Calculations on barium bismuth oxide (Ba5Bi3O11) [Amm2] with r2SCAN yield a mean Bader charge (Ba) of 1.57 e, a mean Bader charge (Bi) of 2.16 e and a mean Bader charge (O) of -1.31 e.
Calculations on In2SiF6 [P-3m1] with r2SCAN yield a mean Bader charge (In) of 0.96 e, a mean Bader charge (Si) of 3.41 e and a mean Bader charge (F) of -0.89 e.